{"formula": "Sr3SiO", "sg": "Imma", "xc": "r²SCAN+rVV10 shifted to the HSE06 gap", "computed onset–gap separation (E_onset − E_gap) [eV]": 0.05, "lowest photon energy with direct absorption coefficient α_dir ≥ 10 μm⁻¹ [eV]": 1.31, "589 nm absorption coefficient due to k-conserving transitions [per μm]": 23, "η_max of an ideal 0.5 μm thick solar cell (direct transitions only) [%]": 17.3}
{"formula": "PoCl", "sg": "C2/m", "xc": "r²SCAN shifted to the HSE06 gap + spin-orbit coupling", "computed onset–gap separation (E_onset − E_gap) [eV]": 0.13, "lowest photon energy with direct absorption coefficient α_dir ≥ 10 μm⁻¹ [eV]": 1.37, "589 nm absorption coefficient due to k-conserving transitions [per μm]": 28, "η_max of an ideal 0.5 μm thick solar cell (direct transitions only) [%]": 27.3}
{"formula": "CsCd2Zn2As3", "sg": "P4mm", "xc": "r²SCAN+rVV10 shifted to the HSE06 gap", "computed onset–gap separation (E_onset − E_gap) [eV]": 0.85, "lowest photon energy with direct absorption coefficient α_dir ≥ 10 μm⁻¹ [eV]": 2.17, "589 nm absorption coefficient due to k-conserving transitions [per μm]": 9.5, "η_max of an ideal 0.5 μm thick solar cell (direct transitions only) [%]": 10.5}
{"formula": "RbKSe2", "sg": "P-62m", "xc": "r²SCAN+rVV10 shifted to the HSE06 gap", "computed onset–gap separation (E_onset − E_gap) [eV]": 2.27, "lowest photon energy with direct absorption coefficient α_dir ≥ 10 μm⁻¹ [eV]": 4.33, "589 nm absorption coefficient due to k-conserving transitions [per μm]": 0.00, "η_max of an ideal 0.5 μm thick solar cell (direct transitions only) [%]": 4.9}
{"formula": "BaSr3Mo4O12", "sg": "P4/nmm", "xc": "r²SCAN+U shifted to the HSE06 gap", "computed onset–gap separation (E_onset − E_gap) [eV]": 0.37, "lowest photon energy with direct absorption coefficient α_dir ≥ 10 μm⁻¹ [eV]": 1.22, "589 nm absorption coefficient due to k-conserving transitions [per μm]": 15, "η_max of an ideal 0.5 μm thick solar cell (direct transitions only) [%]": 19.4}
{"formula": "KBa2LaS4", "sg": "P2/m", "xc": "r²SCAN+rVV10 shifted to the HSE06 gap", "computed onset–gap separation (E_onset − E_gap) [eV]": 0.69, "lowest photon energy with direct absorption coefficient α_dir ≥ 10 μm⁻¹ [eV]": 3.39, "589 nm absorption coefficient due to k-conserving transitions [per μm]": 0.00, "η_max of an ideal 0.5 μm thick solar cell (direct transitions only) [%]": 6.4}
{"formula": "Ga2AlSb3", "sg": "I-4m2", "xc": "r²SCAN+rVV10 shifted to the HSE06 gap", "computed onset–gap separation (E_onset − E_gap) [eV]": 0.07, "lowest photon energy with direct absorption coefficient α_dir ≥ 10 μm⁻¹ [eV]": 2.16, "589 nm absorption coefficient due to k-conserving transitions [per μm]": 6.8, "η_max of an ideal 0.5 μm thick solar cell (direct transitions only) [%]": 29.9}
{"formula": "K2MnSnTe4", "sg": "I-42m", "xc": "r²SCAN+rVV10 shifted to the HSE06 gap", "computed onset–gap separation (E_onset − E_gap) [eV]": 0.48, "lowest photon energy with direct absorption coefficient α_dir ≥ 10 μm⁻¹ [eV]": 2.24, "589 nm absorption coefficient due to k-conserving transitions [per μm]": 3.1, "η_max of an ideal 0.5 μm thick solar cell (direct transitions only) [%]": 17.4}
{"formula": "RbAtF2", "sg": "R-3m", "xc": "r²SCAN shifted to the HSE06 gap + spin-orbit coupling", "computed onset–gap separation (E_onset − E_gap) [eV]": 0.77, "lowest photon energy with direct absorption coefficient α_dir ≥ 10 μm⁻¹ [eV]": 6.26, "589 nm absorption coefficient due to k-conserving transitions [per μm]": 0.00, "η_max of an ideal 0.5 μm thick solar cell (direct transitions only) [%]": 7.1}
{"formula": "LiInTeSe", "sg": "I212121", "xc": "r²SCAN+rVV10 shifted to the HSE06 gap", "computed onset–gap separation (E_onset − E_gap) [eV]": 0.02, "lowest photon energy with direct absorption coefficient α_dir ≥ 10 μm⁻¹ [eV]": 3.06, "589 nm absorption coefficient due to k-conserving transitions [per μm]": 0.00, "η_max of an ideal 0.5 μm thick solar cell (direct transitions only) [%]": 13.8}
{"formula": "Ca2AuP", "sg": "R-3m", "xc": "r²SCAN+rVV10 shifted to the HSE06 gap", "computed onset–gap separation (E_onset − E_gap) [eV]": 0.47, "lowest photon energy with direct absorption coefficient α_dir ≥ 10 μm⁻¹ [eV]": 1.79, "589 nm absorption coefficient due to k-conserving transitions [per μm]": 18, "η_max of an ideal 0.5 μm thick solar cell (direct transitions only) [%]": 11.2}
{"formula": "La2V2N5", "sg": "P1", "xc": "r²SCAN shifted to the HSE06 gap", "computed onset–gap separation (E_onset − E_gap) [eV]": 0.00, "lowest photon energy with direct absorption coefficient α_dir ≥ 10 μm⁻¹ [eV]": 1.62, "589 nm absorption coefficient due to k-conserving transitions [per μm]": 21, "η_max of an ideal 0.5 μm thick solar cell (direct transitions only) [%]": 32.1}
{"formula": "La2MgTe4", "sg": "I-42d", "xc": "r²SCAN+rVV10 shifted to the HSE06 gap", "computed onset–gap separation (E_onset − E_gap) [eV]": 0.21, "lowest photon energy with direct absorption coefficient α_dir ≥ 10 μm⁻¹ [eV]": 2.32, "589 nm absorption coefficient due to k-conserving transitions [per μm]": 5.1, "η_max of an ideal 0.5 μm thick solar cell (direct transitions only) [%]": 23.6}
{"formula": "PuHCl6", "sg": "C2/c", "xc": "r²SCAN+rVV10 shifted to the HSE06 gap", "computed onset–gap separation (E_onset − E_gap) [eV]": 0.23, "lowest photon energy with direct absorption coefficient α_dir ≥ 10 μm⁻¹ [eV]": 2.52, "589 nm absorption coefficient due to k-conserving transitions [per μm]": 0.34, "η_max of an ideal 0.5 μm thick solar cell (direct transitions only) [%]": 17.0}
{"formula": "SrMoSbO6", "sg": "P-31c", "xc": "r²SCAN+U shifted to the HSE06 gap", "computed onset–gap separation (E_onset − E_gap) [eV]": 0.22, "lowest photon energy with direct absorption coefficient α_dir ≥ 10 μm⁻¹ [eV]": 3.38, "589 nm absorption coefficient due to k-conserving transitions [per μm]": 0.67, "η_max of an ideal 0.5 μm thick solar cell (direct transitions only) [%]": 16.7}
{"formula": "NpB12H12", "sg": "P1", "xc": "r²SCAN shifted to the HSE06 gap", "computed onset–gap separation (E_onset − E_gap) [eV]": 0.02, "lowest photon energy with direct absorption coefficient α_dir ≥ 10 μm⁻¹ [eV]": 3.13, "589 nm absorption coefficient due to k-conserving transitions [per μm]": 4.6, "η_max of an ideal 0.5 μm thick solar cell (direct transitions only) [%]": 28.2}
{"formula": "EuUO3", "sg": "Pnma", "xc": "r²SCAN+U shifted to the HSE06 gap", "computed onset–gap separation (E_onset − E_gap) [eV]": 0.03, "lowest photon energy with direct absorption coefficient α_dir ≥ 10 μm⁻¹ [eV]": 2.31, "589 nm absorption coefficient due to k-conserving transitions [per μm]": 0.42, "η_max of an ideal 0.5 μm thick solar cell (direct transitions only) [%]": 20.0}
{"formula": "LiCl2", "sg": "P-1", "xc": "r²SCAN+rVV10 shifted to the HSE06 gap", "computed onset–gap separation (E_onset − E_gap) [eV]": 0.00, "lowest photon energy with direct absorption coefficient α_dir ≥ 10 μm⁻¹ [eV]": 4.23, "589 nm absorption coefficient due to k-conserving transitions [per μm]": 0.00, "η_max of an ideal 0.5 μm thick solar cell (direct transitions only) [%]": 0.0}
{"formula": "BaLa2PtTe5", "sg": "P4/mbm", "xc": "r²SCAN+rVV10 shifted to the HSE06 gap", "computed onset–gap separation (E_onset − E_gap) [eV]": 0.64, "lowest photon energy with direct absorption coefficient α_dir ≥ 10 μm⁻¹ [eV]": 1.78, "589 nm absorption coefficient due to k-conserving transitions [per μm]": 13, "η_max of an ideal 0.5 μm thick solar cell (direct transitions only) [%]": 13.4}
{"formula": "Cs3Bi2UTe6", "sg": "C2/m", "xc": "r²SCAN+rVV10 shifted to the HSE06 gap", "computed onset–gap separation (E_onset − E_gap) [eV]": 0.25, "lowest photon energy with direct absorption coefficient α_dir ≥ 10 μm⁻¹ [eV]": 3.27, "589 nm absorption coefficient due to k-conserving transitions [per μm]": 5.6, "η_max of an ideal 0.5 μm thick solar cell (direct transitions only) [%]": 23.8}
{"formula": "SrTeS3", "sg": "Pnma", "xc": "r²SCAN+rVV10 shifted to the HSE06 gap", "computed onset–gap separation (E_onset − E_gap) [eV]": 0.53, "lowest photon energy with direct absorption coefficient α_dir ≥ 10 μm⁻¹ [eV]": 3.15, "589 nm absorption coefficient due to k-conserving transitions [per μm]": 0.00, "η_max of an ideal 0.5 μm thick solar cell (direct transitions only) [%]": 3.8}
{"formula": "RbSnSbTe3", "sg": "P21/m", "xc": "r²SCAN+rVV10 shifted to the HSE06 gap", "computed onset–gap separation (E_onset − E_gap) [eV]": 0.10, "lowest photon energy with direct absorption coefficient α_dir ≥ 10 μm⁻¹ [eV]": 1.42, "589 nm absorption coefficient due to k-conserving transitions [per μm]": 25, "η_max of an ideal 0.5 μm thick solar cell (direct transitions only) [%]": 28.9}
{"formula": "Tl3AgMg2F9", "sg": "C2/m", "xc": "r²SCAN shifted to the HSE06 gap", "computed onset–gap separation (E_onset − E_gap) [eV]": 0.02, "lowest photon energy with direct absorption coefficient α_dir ≥ 10 μm⁻¹ [eV]": 4.84, "589 nm absorption coefficient due to k-conserving transitions [per μm]": 0.72, "η_max of an ideal 0.5 μm thick solar cell (direct transitions only) [%]": 23.4}
{"formula": "SrWN3", "sg": "P1", "xc": "r²SCAN shifted to the HSE06 gap", "computed onset–gap separation (E_onset − E_gap) [eV]": 0.23, "lowest photon energy with direct absorption coefficient α_dir ≥ 10 μm⁻¹ [eV]": 2.37, "589 nm absorption coefficient due to k-conserving transitions [per μm]": 0.00, "η_max of an ideal 0.5 μm thick solar cell (direct transitions only) [%]": 15.6}
{"formula": "C15H13N3O4", "sg": "P21", "xc": "r²SCAN+rVV10 shifted to the HSE06 gap", "computed onset–gap separation (E_onset − E_gap) [eV]": 0.13, "lowest photon energy with direct absorption coefficient α_dir ≥ 10 μm⁻¹ [eV]": 3.72, "589 nm absorption coefficient due to k-conserving transitions [per μm]": 0.00, "η_max of an ideal 0.5 μm thick solar cell (direct transitions only) [%]": 6.5}
{"formula": "AgMgInSe3", "sg": "Cm", "xc": "r²SCAN+rVV10 shifted to the HSE06 gap", "computed onset–gap separation (E_onset − E_gap) [eV]": 0.18, "lowest photon energy with direct absorption coefficient α_dir ≥ 10 μm⁻¹ [eV]": 2.85, "589 nm absorption coefficient due to k-conserving transitions [per μm]": 5.0, "η_max of an ideal 0.5 μm thick solar cell (direct transitions only) [%]": 26.6}
{"formula": "C15H8OCl4", "sg": "P1", "xc": "r²SCAN+rVV10 shifted to the HSE06 gap", "computed onset–gap separation (E_onset − E_gap) [eV]": 0.10, "lowest photon energy with direct absorption coefficient α_dir ≥ 10 μm⁻¹ [eV]": 3.09, "589 nm absorption coefficient due to k-conserving transitions [per μm]": 0.00, "η_max of an ideal 0.5 μm thick solar cell (direct transitions only) [%]": 3.4}
{"formula": "Ba3In2O5Se", "sg": "P4/mmm", "xc": "r²SCAN shifted to the HSE06 gap", "computed onset–gap separation (E_onset − E_gap) [eV]": 0.87, "lowest photon energy with direct absorption coefficient α_dir ≥ 10 μm⁻¹ [eV]": 4.11, "589 nm absorption coefficient due to k-conserving transitions [per μm]": 0.37, "η_max of an ideal 0.5 μm thick solar cell (direct transitions only) [%]": 14.9}
{"formula": "PtGeTe", "sg": "Pca21", "xc": "r²SCAN shifted to the HSE06 gap", "computed onset–gap separation (E_onset − E_gap) [eV]": 0.57, "lowest photon energy with direct absorption coefficient α_dir ≥ 10 μm⁻¹ [eV]": 1.26, "589 nm absorption coefficient due to k-conserving transitions [per μm]": 52, "η_max of an ideal 0.5 μm thick solar cell (direct transitions only) [%]": 4.6}
{"formula": "Eu3(BO3)2", "sg": "C2/c", "xc": "r²SCAN shifted to the HSE06 gap", "computed onset–gap separation (E_onset − E_gap) [eV]": 0.35, "lowest photon energy with direct absorption coefficient α_dir ≥ 10 μm⁻¹ [eV]": 2.95, "589 nm absorption coefficient due to k-conserving transitions [per μm]": 0.00, "η_max of an ideal 0.5 μm thick solar cell (direct transitions only) [%]": 9.1}
{"formula": "Na2DySbTe4", "sg": "P2/m", "xc": "r²SCAN+rVV10 shifted to the HSE06 gap", "remark": "4f levels left out", "computed onset–gap separation (E_onset − E_gap) [eV]": 0.48, "lowest photon energy with direct absorption coefficient α_dir ≥ 10 μm⁻¹ [eV]": 2.17, "589 nm absorption coefficient due to k-conserving transitions [per μm]": 5.5, "η_max of an ideal 0.5 μm thick solar cell (direct transitions only) [%]": 18.8}
{"formula": "Ag2ZnAuCl6", "sg": "P1", "xc": "r²SCAN+rVV10 shifted to the HSE06 gap", "computed onset–gap separation (E_onset − E_gap) [eV]": 0.04, "lowest photon energy with direct absorption coefficient α_dir ≥ 10 μm⁻¹ [eV]": 1.74, "589 nm absorption coefficient due to k-conserving transitions [per μm]": 0.00, "η_max of an ideal 0.5 μm thick solar cell (direct transitions only) [%]": 13.9}